HfTi3N2 (space group Amm2) (-0.5% biaxial strain in the (010) plane) was studied in GGA-PBEsol, where its computed bandgap equals 0.00 eV. ZrTiC2 (space group P4/mmm) was studied in PW91, where its density of states within about 0.2 eV of the Fermi energy equals 0.155 states/eV per atom and its mean Fermi velocity ⟨vF⟩ equals 4.828 10⁵ m/s. TbNiCu5 intermetallic (space group Pnma) was studied in GGA-PBE (remark: 4f levels left out), where its computed Eg sampled on the k-grid (possibly larger than the full-zone gap, set to 0 when less than 0.1 eV) equals 0.00 eV. MgCdZnTe3 (space group P3m1) was studied in MS2, where its computed bandgap equals 1.25 eV.